DFT results

Within r²SCAN, Sc2PtAl in P4/mmm is found to have a computed band gap of 0.00 eV.
LiTh3SbO5 in P4/nmm was studied in r²SCAN, where its bulk modulus B0 equals 124 GPa.
Within r²SCAN, Ni3Pd4Ag in P4/mmm is found to have a computed band gap of 0.00 eV.
Within r2SCAN+rVV10, Sc4Zr5S9 in P-6m2 is found to have an elastic shear modulus of 84 GPa and a Young's modulus (Y) of 207 GPa.